layered hexagonal (flat-constrained) GaN anion-doped with O on 12.5% of anion sites and charge-compensated by vacancies on 4.17% of cation sites, Ga46N42O6 cell at its equilibrium lattice parameters by HSE06 on r2SCAN+rVV10 geometries (remark: not checked against measurements) => valence band offset relative to the wurtzite phase (anion-aligned) -0.14 eV, LUMO level relative to the wurtzite phase's LUMO, aligned at the anions -0.07 eV
amorphous HfO2 surface bearing 6.7 OH groups per nm², reaction O-H* + Ru(tmm)(CO)3 → O-Ru(CO)3(tmm·H)* (Ru(tmm)(CO)3 = tricarbonyl(trimethylenemethane)ruthenium) at a full inhibitor layer of (dimethylamino)trimethylsilane (bound by SiMe3(NMe2) + H* → SiC3H9* + C2H7N; 2.5 per nm²), less one molecule per cell,, 1.19 nm² periodic slab, gas held at 10 Pa by transition-state theory on r2SCAN+rVV10 (remark: not checked against measurements; one patch of a glass that a learned potential made; the product can fall back, so it assumes a further step that takes 1 s; with estimated vibrations) => log10(net TOF / s⁻¹) at 150 °C, without competing reactions -15.1, log10(net TOF / s⁻¹) at 250 °C, without competing reactions -13.0, log10(net TOF / s⁻¹) at 350 °C, without competing reactions -13.1
Hf0.5Zr0.5O2 (Pca2₁) doped with Te at 3.12% of the cation sublattice, at zero stress, single quasirandom Zr16Hf15TeO64 supercell without domain walls, tensor axes: 1 long axis, 3 along P (P = 0 in fluorite) by r2SCAN (remark: not checked against measurements) => piezoelectric modulus e33 -1.20 C/m², piezoelectric modulus e31 -1.85 C/m², piezoelectric modulus e32 -1.51 C/m², piezoelectric modulus e15 -0.31 C/m², piezoelectric modulus e24 0.67 C/m²
elementary step CH3C(O)CHCHCHCH* + O* → CH3C(O)CHCHCHC* + OH* on Rh(211) by harmonic transition-state theory on r2SCAN+rVV10//rev-vdW-DF2 (remark: the same calculation in rev-vdW-DF2 missed its lab check on barriers; the slab's lower magnetic state isn't used) => log10 k_fwd (s⁻¹ per site, unit coverages) at 200 °C 7.4, log10 k_fwd (s⁻¹ per site, unit coverages) at 300 °C 8.4, log10 k_fwd (s⁻¹ per site, unit coverages) at 400 °C 9.1, common logarithm of the rate constant of the back reaction in s⁻¹ per site, at 300 °C and unit coverages 1.1
a-InGaO (In:Ga = 1:1), Ga atom (bonded to 4 O; 4.00 Å from the defect) at an O vacancy holding two H (charge 0; as two H on metals; the missing O was bonded to 2 In and 1 Ga; nearest metals Ga at 1.9 Å, In at 2.1 Å, In at 2.2 Å, Ga at 3.6 Å and In at 3.7 Å) by LAK on r2SCAN geometries (remark: such values missed their lab check; a learned potential made the glass) => C_Q(⁷¹Ga) -10.0 MHz
substitutional W on the Ta site in amorphous TaN, averaged over sites by r2SCAN (remark: a learned potential made the glass) => W Bader charge 1.36 e, V_Bader(W) 13.5 Å^3, local magnetic moment of W 0.0 μ_B, distance between W and the closest atom 2.04 Å
α-quartz silica in P3221, O_{i}-O_{i} associate, charge +1, spin 1/2, about C2 symmetry, nucleus: Si with 4 O at 1.59 to 1.64 Å, 2.82 Å from the atom with the most spin, mean of 2 alike by DD-PBE0 on HSE06 geometries (remark: the isotropic part lacks core polarization) => isotropic hyperfine interaction with the ²⁹Si nucleus -1.27 MHz, axial component b of the ²⁹Si hyperfine tensor (A∥ = a + 2b) -0.64 MHz
SiO2/Si(110) (model 2), Si atom (bonded to 3 O at 1.61 to 1.62 Å and 1 Si at 2.29 Å; 0.5 Å into the Si from the interface) in a stack by HSE06 (remark: one small model of the interface) => ground-state intrinsic atomic orbital (IAO) charge on the silicon atom 1.46 e
breaking of the Ge-Si bond in a cluster model of SiGe, GeH(GeH3)(SiH3)-SiH3, on reaction with OH⁻ in the aqueous phase, with 3 extra water molecules treated explicitly, 1 mol L⁻¹ etchant, direct pathway involving no adduct by B3LYP-D4/C-PCM (remark: this method missed its lab check; ωB97M-V's barriers for Ge and SiGe are far above those from measured etch rates) => Gibbs free energy at 25 °C of the upper point relative to the lower point (points taken from the ωB97M-V barrier) 127.7 kJ mol⁻¹
Si36N22C28H54 model of a-SiCN:H at 39 at% H, reaction Si-N + H2 → Si-H + H-N of one molecule with one Si-N bond, at one 1.78 Å bond picked as typical, with the attacked Si bonded to 3 N and 1 C, and the leaving N to 3 Si at angles of 120° and 125° to the bond, with the molecule beside it, before it reacts by r2SCAN+rVV10 (remark: the glass is a bond-switching model) => r(Si_attacked–N_leaving) 1.78 Å, distance between the attacked Si and the attacking H of the molecule 4.86 Å, H···H distance (attacking atom of the molecule to transferred atom) 0.75 Å, distance d(N–H) between the leaving and transferred atoms 4.60 Å
Cl on O's site in amorphous In-Ga-Zn oxide (In:Ga:Zn = 1:2:1), at an O site originally bonded to Ga at 1.95 Å, Ga at 1.98 Å, Zn at 2.03 Å, In at 2.16 Å, Fermi level at the conduction band minimum, against ½Cl2 and ½O2 by HISS (remark: a learned potential made the glass; not checked against measurements; one site in one model) => formation energy in charge state +1 1.97 eV, formation energy in charge state -1 2.55 eV
gas-phase dissociation NHEt⁺ (rearranged) → C2H5 + NH⁺, parent molecule: ethylaminyl radical by ωB97M-V//ωB97X-D3(BJ) (remark: not checked against measurements; a ground state's spin is unsure) => dissociation energy at 0 K 11.52 eV
a-InGaO (In:Ga = 1:5), O atom (bonded to 3 Ga; 3.63 Å from the defect) at interstitial H (charge +1; as a hydroxyl; nearest metals Ga at 2.5 Å, Ga at 2.5 Å, Ga at 2.7 Å, Ga at 2.8 Å and Ga at 3.1 Å) by HSE06 on r2SCAN geometries (remark: such values missed their lab check; a learned potential made the glass) => C_Q(¹⁷O) 6.14 MHz
InGaZnO4 in P2/m, Sb on Ga's site, with its cations ordered, in its lowest form at each charge by HSE06 (remark: not checked against measurements) => lowest principal value of the elastic dipole tensor for q = +2, E_F = E_VBM (positive = expansive) 6.6 eV, intermediate principal value of the force dipole tensor (elastic dipole, positive for dilation of the crystal) in the +2 charge state, E_F at the valence band top 10.6 eV, maximum principal elastic dipole, charge +2, E_F − E_VBM = 0 (positive for expansion) 17.8 eV
gaseous Ni(CO)2(SMe2), name: dicarbonyl(dimethyl sulfide)nickel by ωB97X-D3(BJ) => zero-point vibrational energy (ZPVE) 2.557 eV
process Si(CH3)(OSiH3)3 + H2O2 → Si(CH3)(OOH)(OSiH3)2 + SiH3(OH) in the aqueous phase, un-ionized molecules at 1 M in pure water, without explicit solvation by ωB97M-V/SMD//B3LYP-D4 (remark: checked against only a few measurements) => change in Gibbs energy on reaction at 25 °C 27.1 kJ mol⁻¹, reaction electronic energy 27.6 kJ mol⁻¹
elementary step MoO(OH)Br2* + * → MoOBr2* + OH* on Mo(321) by rev-vdW-DF2 (remark: this method puts whole depositions too far uphill; a pose with a barely broken bond is lower) => ΔE_rxn (species adsorbed separately) -0.51 eV
single Cu atom on free-standing ML 1T-HfSe2 with a top-bottom Se vacancy pair at the shortest possible separation, at its final position after adsorption by r2SCAN+rVV10 => Cu Bader charge -0.49 e, Hirshfeld moment on Cu 0.01 μ_B, total spin moment of the cell 1 μ_B, d_min(Cu–Se) 2.40 Å, d_min(Cu–Hf) 2.58 Å
a-InGaZnO (In:Ga:Zn = 10:1:1), O atom (bonded to 5 In; to 4 In without the defect; 3.07 Å from the defect) at an O vacancy (charge 0; the missing O was bonded to 3 In; nearest metals In at 1.3 Å, In at 1.9 Å, In at 2.5 Å, In at 3.6 Å and In at 3.6 Å) by LAK on r2SCAN geometries (remark: such values missed their lab check; a learned potential made the glass; includes a lasting rearrangement of the glass) => C_Q(¹⁷O) -1.25 MHz
organosilicate glass (SiCOH) with two methyl groups to three Si (modelled as Si27C18O45H54), one Kr atom, at one cell's bottleneck, centred 1.68 Å from the nearest atom of the undisturbed glass, closest contact Kr to H 2.74 Å by rev-vdW-DF2 on r2SCAN+rVV10 geometries (remark: not checked against measurements; the glass is a bond-switching model) => permeation activation energy E_P (maximum along the most favorable pathway through the glass, measured from the free gas) 0.44 eV, energy barrier for diffusion along the easiest path through the glass (highest point minus lowest-energy site) 0.68 eV
rutile TiO2 with 1 Ba_Ti and 1 V_O per 16-f.u. cell, energetically most favorable arrangement found, stress-free (P1), referred to the ideal rutile cell with a ≤ b by LDA (remark: not checked against measurements; the rutile cell is partly reconstructed; the rutile cell can't hold a distortion that may lower it) => lattice constant a 4.531 Å, b-axis lattice constant 4.661 Å, c-axis length 2.948 Å, V/f.u. 31.12 Å^3, max(abs(α − 90°), abs(β − 90°), abs(γ − 90°)) 1.1 °
hydrogen-free a-SiOC containing 9 at.% carbon (Si42C10O64 cell), reaction Si-C + H2O → Si-OH + H-C of one molecule with one Si-C bond, at one 1.94 Å bond picked for a low transition state, with the attacked Si bonded to 3 O and 1 C, and the leaving C to 4 Si at angles of 106°, 110° and 114° to the bond, in the product by r2SCAN+rVV10 (remark: the glass is a bond-switching model) => r(Si_attacked–C_leaving) 3.20 Å, separation between the Si under attack and the incoming molecule's O 1.64 Å, O–H distance (O from the molecule, H the transferred atom) 2.24 Å, distance d(C–H) between the leaving and transferred atoms 1.08 Å
a-InGaZnO (In:Ga:Zn = 2:2:1), In atom (bonded to 6 O at 2.09 to 2.27 Å), no defects, quench #5 by LAK on r2SCAN geometries (remark: such values missed their lab check, which had only other elements; a learned potential made the glass) => ¹¹⁵In quadrupolar coupling constant C_Q 154 MHz
solid Cu(C7H10F6NO)2 (C7H10F6NO has SMILES CNC(C)CC([O-])(C(F)(F)F)C(F)(F)F), molecular crystal, space group P2/c, Z = 2 in the primitive cell by rev-vdW-DF2 (remark: this method missed its lab check on differences between like compounds; melting and decomposition are ignored; this method overstates metal-organics' vapor pressures, on average over tenfold; this functional's sublimation energies depend on the pseudopotentials) => decadic logarithm of the saturation pressure p_sat in Pa at 25 °C -4.2, decadic logarithm of the saturation pressure p_sat in Pa at 100 °C -0.1, decadic logarithm of the saturation pressure p_sat in Pa at 150 °C 1.9, decadic logarithm of the saturation pressure p_sat in Pa at 200 °C 3.4, sublimation temperature T_sub at a vapour pressure of 1 mmHg 431 K